Computed values

HSE12s run on samarium thallium telluride SmTl9Te6 in #87 finished: N(E) within ~0.4 eV of EF = 0.418 states/eV per atom, DOS spin polarization near EF = 21.76 %, highest spin moment of any atom = 5.932 Bohr magnetons
PBEsol run on scandium tungsten bismuth oxide Sc2WBiO8 in #65 finished: N(E) within ~0.4 eV of EF = 0.113 states/eV per atom
r2SCAN+rVV10 run on manganese tantalum fluoride MnTa2F12 in #2, isolated sheet, 2 layers finished: VBM depth below vacuum = 7.4 eV
LDA run on NiGaF6 in R-3, Cd substituting for Ga, 1 in 4 finished: N(E) within ~0.4 eV of EF = 0.319 states/eV per atom, DOS spin polarization near EF = 40.76 %, net spin magnetization integrated over the cell = 3 Bohr magnetons, highest spin moment of any atom = 0.723 Bohr magnetons
OFR2 run on In-Sn compound In5Sn in #155 (remark: doubtful) finished: N(E) within ~0.4 eV of EF = 0.538 states/eV per atom
PET-OMat-S (machine-learned potential) run on MgCu2SiSe3Te in Cm finished: isotropic shear modulus μ (Hill approximation) = 22.82 GPa, VRH-averaged elastic modulus E = 60.22 GPa, VRH Poisson's ratio = 0.320, longitudinal acoustic velocity (polycrystalline average) = 4.264 km/s, transverse acoustic velocity vT in polycrystalline form = 2.195 km/s, Debye temperature from elastic constants = 254.2 K
HSE06 run on Mg-Zn-In compound Mg6ZnIn2 in #189, Cu_Mg (12-fold site), 1 in 18 (remark: doubtful: it includes the strain energy of another functional's geometry) finished: substitution energy = 0.4 eV
TASK run on VAl2B2O7 in #155, W_V, 1 in 4 finished: net spin magnetization integrated over the cell = 11 Bohr magnetons, highest spin moment of any atom = 2.747 Bohr magnetons
r²SCAN run on Zr5In3 in Fmmm, (110) surface, 5.1 Å film finished: specific surface energy = 1.4 J/m2
HSE06 run on CaFeC, (100) film, about 12 Å thick (on the ordered crystal's own axes), with Y for the outermost Ca finished: N(E) within ~0.2 eV of EF = 0.341 states/eV per atom
PET-OMAD-S (machine-learned potential) run on Ca-La-Pd-Ga compound CaLaPd4Ga2 in #187 finished: mean atomic volume = 20 Å³/atom
r²SCAN run on wurtzite-stannite Cu2ZnSiSe4, In_Zn, 1 in 4 finished: unit-cell edge length a = 7.916 angstrom, lattice parameter b = 6.761 angstrom, unit-cell parameter c = 6.481 angstrom, avg. dopant–NN distance (4 neighbors) = 2.753 angstrom, volume change per atom = 2.603 %
r²SCAN run on Pd-Cu-Sn compound Pd2Cu2Sn in #12 finished: shortest nearest-neighbor distance = 2.531 angstrom
HISS run on Ga3AlPSb3, (11-20)-oriented slab, about 8 Å thick (on the ordered crystal's own axes), with As for the outermost Sb finished: calculated lowest direct bandgap = 2.100 eV
HSE06+D3(BJ) run on Ge2SSe3 in #8, Te_Se (site 3 of 3), 8.33% Te finished: calculated widest band gap in the vicinity of the Fermi level = 1.679 eV, calculated energy gap between occupied and unoccupied states = 1.679 eV
MACE-MPA-0+D3(BJ) (machine-learned potential) run on GaSBr in #31, isolated sheet, 3 layers finished: cleaving energy = 0.3 J/m2
HSE06 run on TiNb3Ga2 in Cmmm, (100) surface, 10.7 Å film finished: calculated bandgap energy = 0.0 eV
optB88-vdW run on Pt-Ag compound Pt3Ag in #139, Cd_Ag, 1 in 8 (remark: doubtful: it includes the strain energy of another functional's geometry) finished: substitution energy = -0.9 eV
LDA run on Mn-Co-Ga compound MnCo4Ga5 in #123, (110) slab, 7.9 Å film finished: net spin moment = 0.3 μ_B/atom
optB86b-vdW run on Zr2IrPtCu2Al2 in #115 finished: N(E) within ~0.4 eV of EF = 0.499 states/eV per atom
BEEF-vdW run on SrAgCrTe3 in P21/m, (010) surface, 8.4 Å film (remark: doubtful: it includes the strain energy of another functional's geometry) finished: specific surface energy = 0.5 J/m2
HSE06 run on rubidium silver tantalum sulfide Rb2AgTaS4 in #70, (010) slab, 13.5 Å film finished: mean nearest-neighbor separation = 2.581 angstrom, slab thickness between the outermost nuclei = 12.51 angstrom, shortest nearest-neighbor distance = 2.268 angstrom
r²SCAN run on Np-Pt-In compound Np2Pt2In in #127, (100) slab, 7.6 Å film (remark: not the ground state) finished: net spin moment = 1.7 μ_B/atom
PBEsol+DMFT run on palladium platinum cobalt germanide PdPtCo2Ge2 in #99, neutral Co_Pd, 24-atom cell finished: largest screened d-shell local moment in the paramagnetic phase = 0.705 Bohr magnetons, maximum short-time (τ = 0) d-shell moment = 1.521 Bohr magnetons